Computed values

HSE06 on r²SCAN geometries run on amorphous phase of InGaZnO4 (3 K/ps quench), Ga atom (bonded to 5 O; 2.14 Å from the defect) at an O vacancy (charge +2; the missing O was bonded to 3 Ga; nearest metals Ga at 1.7 Å, Ga at 2.1 Å, Ga at 2.7 Å, Ga at 2.7 Å and In at 3.3 Å) (remark: such values missed their lab check; a learned potential made the glass; includes a lasting rearrangement of the glass) finished: ⁷¹Ga QCC (C_Q) = -23.4 MHz
HSE06-D3(BJ)//r²SCAN+rVV10 run on fluorinated (-111) surface of monoclinic HfO2 with 18.3 F atoms per nm², reaction Hf(Me2amd)3* + F* → Hf vacancy + HfF(Me2amd)3(g) (Me2amd = N,N'-dimethylacetamidinate) at a top Hf atom (originally bonded to already come out onto the surface, 6.3 Å from its site, and has 6 F), rebuilt surface, 1.31 nm² simulation cell (remark: not checked against measurements; the surface has many rebuilt forms, and lower ones may exist; the surface is metastable, as it has a lower form) finished: desorption energy (E_des) of the etch product = 4.23 eV